Task: estimate the PBEsol on HSE06 geometries result for a substitutional Be atom (Be_{C}) in diamond (carbon) (charge -1, spin 1/2, about C3v symmetry, nucleus: C with 4 C at 1.50 to 1.55 Å, 1.5 Å from the atom with the most spin, mean of 3 alike).
Answer: A_iso(¹³C) -6.54 MHz, dipolar part of the ¹³C hyperfine interaction, (A∥ − A_iso)/2 2.16 MHz and spin density integrated over the atom's Voronoi cell 0.011 electrons

Q: What does DD-PBE0 on HSE06 geometries give for Cu at the Si position (Cu_{Si}) in 3C-carborundum (3C polytype, charge -1, spin 1, about C3v symmetry, nucleus: C with 3 Si at 1.82 Å and 1 Cu at 1.99 Å, 1.99 Å from the atom with the most spin)?
A: The A_iso(¹³C) is -2.49 MHz, the dipolar part of the ¹³C hyperfine interaction, (A∥ − A_iso)/2 is -0.60 MHz and the spin density integrated over the atom's Voronoi cell is 0.038 electrons.